Simulation summary

[SCAN] Mg2FeH6 (space group Fm-3m): 50th-percentile optical transition energy = 7.600 eV
[PET-MAD-S 1.6 (machine-learned potential)] Pd7Au (space group Fm-3m): V/N = 15 Å3/atom
[r²SCAN+rVV10] trigonal S₆Se₄TaTi₄ (space group P3m1), keeping the TaSn₄S₆Se₄ lattice: average DOS within approximately ±0.4 eV of the Fermi level = 0.516 states/eV per atom
[PET-MAD-S 1.6 (machine-learned potential)] ScSnN (space group P-6m2): lowest ω_opt(Γ) (< 0 if imaginary) = -87.39 cm⁻¹
[PBEsol+SOC] monoclinic HfS₃SeV (space group Pm): total magnetic moment per atom = 0.2 μB per atom
[PBEsol] tetragonal Al₂CaTe₄ (space group I422) (remark: without LO-TO splitting): highest phonon wavenumber at q = 0 (without LO–TO splitting) = 343 cm⁻¹
[rev-vdW-DF2] tetragonal HNaTe (space group P4/nmm) (remark: doubtful: the cell is unstable against strain in DFT): single-crystal elastic constant C11 = 7.11 GPa, single-crystal elastic constant C12 = 25.86 GPa, single-crystal elastic constant C13 = 1.56 GPa, single-crystal elastic constant C33 = 17.72 GPa, single-crystal elastic constant C44 = -18.96 GPa
[GLLB-SC] hexagonal KO (potassium peroxide) (space group P6₃/mmc): theoretical electronic band gap = 5.3 eV